## wurtzite GaN, Ga vacancy defect, charge -1, spin 1, about Cs symmetry, nucleus: Ga with 4 N at 1.92 to 1.95 Å, 1.92 Å from the atom with the most spin, mean of 4 alike
PBEsol on HSE06 geometries results
remark: the isotropic part lacks core polarization
isotropic ⁶⁹Ga hyperfine coupling a: -40.5 MHz
axial ⁶⁹Ga hyperfine coupling b (A∥ = a + 2b): 0.41 MHz

## InGaZnO4 (P2/m), Ga-vacancy pair (Ga_Zn–Vac_Zn), Ga and Zn ordered in rows, charge 0, spin 1/2, about Cs symmetry, nucleus: Ga with 5 O at 1.88 to 2.05 Å, part of the defect, 4.85 Å from the atom with the most spin
PBEsol on HSE06 geometries results
remark: this charge is never the stable one; the isotropic part lacks core polarization
isotropic ⁶⁹Ga hyperfine coupling a: -5.16 MHz
axial ⁶⁹Ga hyperfine coupling b (A∥ = a + 2b): 0.24 MHz

## monoclinic Ga2O3, F-vacancy pair (F_O–Vac_Ga), charge +1, spin 3/2, on the Ga site with 4 O at a mean 1.84 Å and the O site with 3 Ga at a mean 1.91 Å, about Cs symmetry, nucleus: Ga with 6 O at 1.91 to 2.12 Å, 4.51 Å from the atom with the most spin
DFT-HSE06 results
remark: the ground state is unsure; the isotropic part lacks core polarization
isotropic ⁶⁹Ga hyperfine coupling a: -27.1 MHz
axial ⁶⁹Ga hyperfine coupling b (A∥ = a + 2b): 0.43 MHz

## zinc-blende GaAs (F-43m), interstitial As, charge 0, spin 1/2, about Cs symmetry, nucleus: Ga with 4 As at 2.35 to 2.50 Å, 2.35 Å from the atom with the most spin
DD-PBE0 on HSE06 geometries results
remark: the isotropic part lacks core polarization
isotropic ⁶⁹Ga hyperfine coupling a: -41.3 MHz
axial ⁶⁹Ga hyperfine coupling b (A∥ = a + 2b): -1.58 MHz

## zinc-blende GaP (F-43m), interstitial Ga, charge 0, spin 1/2, about Cs symmetry, nucleus: Ga with 3 P at 2.30 to 2.43 Å and 1 Ga at 2.67 Å, part of the defect and with the most spin
DFT-HSE06 results
remark: this charge is never the stable one; the state is in doubt; the isotropic part lacks core polarization
isotropic ⁶⁹Ga hyperfine coupling a: 1760 MHz
axial ⁶⁹Ga hyperfine coupling b (A∥ = a + 2b): 80.3 MHz